DFT results

CsBH4 in F-43m, (110) surface, 12.8 Å film; DFT-PBEsol; surface formation energy: 0.2 J/m2
tetragonal Ga2 Pt1 Zr2 (100) surface in P4/mbm, film thickness 6.5 Å; HISS (remark: doubtful: it includes the strain energy of another functional's geometry); surface formation energy: 2.2 J/m2
monoclinic Ba5 Bi2 O2 (001) surface in C2/m, film thickness 15.5 Å; r2SCAN+D3(BJ)-ATM; surface formation energy: 0.5 J/m2
auricupride (AuCu3), (311) facet, film thickness 4.5 Å; DFT-r2SCAN; surface formation energy: 1.5 J/m2